Computed values

[r²SCAN on HSE06 geometries] zinc(II) oxide (ZnO), silicon dopant on a zinc site paired with a zinc monovacancy, charge +2, spin 1, about Cs symmetry, nucleus: Zn with 4 O at 1.93 to 2.01 Å, 2.01 Å from the atom with the most spin, mean of 2 alike (remark: the isotropic part lacks core polarization): isotropic ⁶⁷Zn hyperfine coupling a = -9.88 MHz, axial ⁶⁷Zn hyperfine coupling b (A∥ = a + 2b) = 1.33 MHz